harmonic transition-state theory on RPBE//rev-vdW-DF2 run on reaction Co(cyclo[C(CHCH3)CHCHCHCH])(EtCp)* → Co(EtCp)* + cyclo[C(CHCH3)CHCHCHCH]* on Si-terminated CoSi2(111) (remark: the saddle is mainly another motion than the bond's breaking) finished: log10 of the forward rate constant in s⁻¹ (200 °C) = -7.1, log10 of the forward rate constant in s⁻¹ (300 °C) = -3.5, log10 of the forward rate constant in s⁻¹ (400 °C) = -1.0, log10 of the backward rate constant in s⁻¹ (300 °C, per site at unit coverages) = -11.3
ωB97M-V//r2SCAN+rVV10 run on amorphous InGaZnO4 with 6.9 OH per nm², etch step *Zn + *OH + HF(g) + H2O(g) → *Zn-F + H2O(g) + H2O(g) (HF turning OH into H2O, with H2O as the proton's relay, with its F going to Zn), 1.16 nm² cell (remark: not checked against measurements; one patch of a glass that a learned potential made; the surface is metastable, as it has a lower form) finished: co-adsorption energy of both molecules before reaction (negative if bound) = -1.60 eV, reaction energy (from the separated reactants to the separated products) = 0.88 eV, reaction energy (from the separated reactants to the separated products, at the best site found) = -0.31 eV, reaction energy (from the separated reactants to the adsorbed products, before desorption) = -1.36 eV
DFT (r2SCAN) run on amorphous indium gallium zinc oxide with an atomic ratio of In:Ga:Zn = 4:1:1, O atom (neighbours Ga at 1.86 Å (which has 4 O), Zn at 2.03 Å (4 O), Zn at 2.07 Å (4 O), In at 2.30 Å (4 O); 2.62 Å from the defect) at an O vacancy (charge 0; the missing O was bonded to 1 In, 1 Ga and 2 Zn; nearest metals Ga at 1.6 Å, In at 1.7 Å, Zn at 2.4 Å, Zn at 2.5 Å and Zn at 3.5 Å) (remark: such values missed their lab check; a learned potential made the glass) finished: quadrupole coupling C_Q of ¹⁷O = -3.18 MHz, field-gradient asymmetry η = 0.60
DFT (r2SCAN) run on B2 RhIn (remark: the lattice has imaginary phonons at 295 K in one or more functionals) finished: lattice constant a = 3.205 Å [experimental value: a = 3.2 Å (CsCl type (B2))]
RPBE on rescaled r2SCAN geometries run on TiSi2 in Fddd, C trapped at a vacancy of Ti (remark: not checked against measurements) finished: log10 of the vacancies per host atom needed to trap half of the C (100 °C) = -8.1, log10 of the vacancies per host atom needed to trap half of the C (400 °C) = -4.8, log10 of the vacancies per host atom needed to trap half of the C (800 °C) = -3.3
HSE06 on r2SCAN+rVV10 geometries run on Pca2₁ HfO2 with 12.5% Er on cation sites, compensated by vacancies on 3.12% of O sites, all stresses relaxed to zero, one SQS model Hf28Er4O62, homogeneous (not domain-wall) switching with polar and spacer layers swapped (remark: not checked against measurements) finished: switching barrier = 46.9 meV per formula unit
LAK on r2SCAN geometries run on W-doped β-Ga2O3 (C2/m, 1.67% of Ga sites substituted, 6.3×10²⁰ cm⁻³), r2SCAN cell dimensions of the dopant-free crystal, periodic neutral dopants on 6-coordinate sites with O ligands, local point group m, spin-orbit effects excluded (remark: not checked against measurements; dopant states pin the Fermi level, so the carrier count is an estimate) finished: magnetic moment per dopant = 2.92 μB, magnetic moment on W = 2.26 μB, magnetic moment on W's neighbors = 0.12 μB
ωB97M-V//ωB97X-D3(BJ) run on gas-phase dissociative ionization e⁻ + TiCl2(NEtMe) → TiCl(NEtMe)⁺ + Cl + 2 e⁻ (remark: not checked against measurements) finished: thermochemical threshold energy at 0 K = 11.17 eV